| formula | case | method | remark | ΔEB(O 1s, initial state) with respect to the pristine-film O average [eV] |
|---|---|---|---|---|
| amorphous InGaZnO4 (a-InGaZnO4) | O atom (neighbours Ga at 1.90 Å (which has 4 O), Zn at 2.05 Å (4 O), In at 2.16 Å (5 O), In at 2.30 Å (6 O)), melt-quench model no. 3, without defects | r²SCAN | not checked against measurements; a learned potential made the glass | 0.40 |